{"compound": "Sr₂Cu₆Sn", "space_group": "No. 12", "method": "r2SCAN meta-GGA", "E_f [eV atom⁻¹]": -0.07}
{"compound": "TiRhCoGa", "space_group": "F-43m", "method": "r2SCAN meta-GGA", "remark": "doubtful: it includes the strain energy of another functional's geometry", "E_f [eV atom⁻¹]": -0.72}
{"compound": "VCuIn₂", "space_group": "No. 123", "method": "DFT (PBEsol)", "E_f [eV atom⁻¹]": 0.14}
{"compound": "BaCa₂Pb", "space_group": "No. 63", "method": "WC", "remark": "doubtful: it includes the strain energy of another functional's geometry", "E_f [eV atom⁻¹]": -0.42}
{"compound": "GeSiC₂", "space_group": "No. 160", "method": "HSE06 hybrid DFT", "remark": "doubtful: it includes the strain energy of another functional's geometry", "E_f [eV atom⁻¹]": 0.68}
{"compound": "W₂VSnSe₈", "space_group": "No. 156", "method": "DFT-LDA", "remark": "doubtful: it includes the strain energy of another functional's geometry", "E_f [eV atom⁻¹]": -0.32}
{"compound": "LiTiPb₂O₆", "space_group": "No. 87", "method": "HSE06 hybrid DFT", "remark": "doubtful: it includes the strain energy of another functional's geometry", "E_f [eV atom⁻¹]": -1.47}
{"compound": "Ta₄Pt₅Pd", "space_group": "No. 123", "method": "r2SCAN+SOC", "E_f [eV atom⁻¹]": -0.60}
{"compound": "Pd3Sn7", "space_group": "Im-3m", "method": "AM05", "remark": "doubtful: it includes the strain energy of another functional's geometry", "E_f [eV atom⁻¹]": -0.28}
{"compound": "SnSi₅C₃Ge₃", "space_group": "No. 156", "method": "DFT-LDA", "remark": "doubtful: it includes the strain energy of another functional's geometry", "E_f [eV atom⁻¹]": 0.25}
{"compound": "ScBN₂", "space_group": "No. 39", "method": "rSCAN", "remark": "doubtful: it includes the strain energy of another functional's geometry", "E_f [eV atom⁻¹]": -1.41}
{"compound": "VMoRh₁₀", "space_group": "No. 44", "method": "r2SCAN meta-GGA", "remark": "doubtful: it includes the strain energy of another functional's geometry", "E_f [eV atom⁻¹]": -0.21}
{"compound": "SbAsTe₃", "space_group": "No. 12", "method": "r2SCAN+D3(BJ)", "E_f [eV atom⁻¹]": -0.05}
{"compound": "CaTiSeO₆", "space_group": "No. 149", "method": "HSE06 hybrid DFT", "E_f [eV atom⁻¹]": -2.13}
{"compound": "Y₂FeAl₄Ge₂", "space_group": "No. 139", "method": "SevenNet-0 (machine-learned potential)", "E_f [eV atom⁻¹]": -0.64}
{"compound": "Y₂Au₅P₂", "space_group": "No. 123", "method": "TM", "remark": "doubtful: it includes the strain energy of another functional's geometry", "E_f [eV atom⁻¹]": -0.47}
{"compound": "TaIr3", "space_group": "I4/mmm", "method": "MACE-MPA-0 (machine-learned potential)", "E_f [eV atom⁻¹]": -0.61}
{"compound": "NiSiP₂", "space_group": "No. 115", "method": "r2SCAN meta-GGA", "E_f [eV atom⁻¹]": -0.32}
{"compound": "Sr₃Sc₄O₉", "space_group": "No. 146", "method": "vdW-DF-C09", "remark": "doubtful: it includes the strain energy of another functional's geometry", "E_f [eV atom⁻¹]": -3.63}
{"compound": "SrMgBi₄O₈", "space_group": "No. 8", "method": "MACE-MPA-0+D3(BJ) (machine-learned potential)", "E_f [eV atom⁻¹]": -1.81}
{"compound": "WFe₃Ni₄", "space_group": "No. 139", "method": "MACE-MPA-0 (machine-learned potential)", "E_f [eV atom⁻¹]": -0.04}
{"compound": "Fe2PtAl3", "space_group": "P4/mmm", "method": "vdW-DF2", "remark": "doubtful: it includes the strain energy of another functional's geometry", "E_f [eV atom⁻¹]": -0.45}
{"compound": "In4PAs3", "space_group": "Amm2", "method": "optB88-vdW", "E_f [eV atom⁻¹]": -0.23}
{"compound": "Ti₂NbAl₉", "space_group": "No. 12", "method": "PET-MAD-S 1.6 (machine-learned potential)", "E_f [eV atom⁻¹]": -0.45}
{"compound": "WMoS₄", "space_group": "No. 187", "method": "r2SCAN+rVV10", "E_f [eV atom⁻¹]": -1.01}
{"compound": "Fe₂InSe₂", "space_group": "No. 139", "method": "revTPSS", "E_f [eV atom⁻¹]": -0.17}
{"compound": "RuAu₇", "space_group": "No. 225", "method": "DFT-LDA", "remark": "doubtful: it includes the strain energy of another functional's geometry", "E_f [eV atom⁻¹]": 0.26}
{"compound": "Ta₂Au₃", "space_group": "No. 139", "method": "PET-MAD-S 1.6 (machine-learned potential)", "E_f [eV atom⁻¹]": -0.10}
{"compound": "MgIrAgIn", "space_group": "No. 215", "method": "r2SCAN meta-GGA", "E_f [eV atom⁻¹]": -0.25}
{"compound": "Cu₂Cr₃NbS₈", "space_group": "No. 166", "method": "r2SCAN+rVV10", "E_f [eV atom⁻¹]": -1.02}
{"compound": "CrRuFe₂P₄", "space_group": "No. 6", "method": "LAK", "remark": "doubtful: it includes the strain energy of another functional's geometry", "E_f [eV atom⁻¹]": -0.24}
{"compound": "V₄Co₅Bi₅", "space_group": "No. 82", "method": "DFT (PBEsol)", "E_f [eV atom⁻¹]": 0.04}